First-principles data

Compound & Symmetry & Case & Theory & Electron affinity [eV] \\
\hline
WMoSe$_{4}$ & #51 & freestanding sheet, 1 layer & HSE06 hybrid DFT & 3.52 \\
(0 1 0)-oriented SrCaZn$_{4}$P$_{4}$ surface & #12 & 8.0 Å film & PW91 & 2.31 \\
(1 0 0)-oriented ZrTiO$_{4}$ surface & #119 & 7.8 Å film & HSE06 hybrid DFT & 3.35 \\
(11$\bar{2}$0)-oriented GaBAsSb surface & #160 & 7.7 Å film & PBE+D3 & 4.16 \\